Q: What does PBEsol (partly with r²SCAN force constants) + T-matrix and Boltzmann transport give for C on O's site in alpha-Al2O3 [R-3c] (charge +4, C relaxed off the site, like an interstitial beside a vacancy, no free-carrier scattering, 1e20 defects/cm³, averaged over directions) (remark: the same calculation in r2SCAN missed its lab check on dopants that give free carriers; the defect's scattering is probably a little low)?
A: The lattice thermal conductivity at 300 K (with only the defect's force-constant change) is 23.6 W/(m K).

Q: What does HSE06 (partly with r²SCAN force constants) + T-matrix and Boltzmann transport give for a tin dopant on a germanium site in rutile GeO2 (neutral, 1e20 defects/cm³) (remark: the same calculation in r2SCAN missed its lab check)?
A: The lattice thermal conductivity at 300 K (perpendicular to c) is 37.8 W/(m K) and the lattice thermal conductivity at 300 K (along c) is 61.8 W/(m K).

Q: What does HSE06 (partly with r²SCAN force constants) + T-matrix and Boltzmann transport give for a tellurium dopant on a carbon site in 4H-SiC (4H polytype, quasi-cubic (k) C site, charge +2, no free-carrier scattering, 1e20 defects/cm³, averaged over directions) (remark: the same calculation in r2SCAN missed its lab check on dopants that give free carriers; the defect's scattering is probably a little low; from a small supercell, whose images affect the defect strongly)?
A: The lattice thermal conductivity at 300 K (free paths limited by boundaries to 20 nm) is 24.1 W/(m K), the lattice thermal conductivity at 300 K (free paths limited by boundaries to 100 nm) is 48.9 W/(m K) and the lattice thermal conductivity at 300 K (free paths limited by boundaries to 1000 nm) is 76.6 W/(m K).

Task: estimate the PBEsol (partly with r²SCAN force constants) + T-matrix and Boltzmann transport result for boron on a lattice site in cubic diamond (C) (neutral, 1 unpaired electron, 1e20 defects/cm³) (remark: the same calculation in r2SCAN missed its lab check; leaves out scattering by the defect's spin or reorientation; the change in the bonds probably reaches beyond the atoms calculated; rough, as its electronic state depends on the k-points; the force constants are rough; sensitive to a small gap between the defect's levels).
Answer: lattice thermal conductivity at 300 K (free paths limited by boundaries to 20 nm) 72.4 W/(m K), lattice thermal conductivity at 300 K (free paths limited by boundaries to 100 nm) 244 W/(m K) and lattice thermal conductivity at 300 K (free paths limited by boundaries to 1000 nm) 675 W/(m K)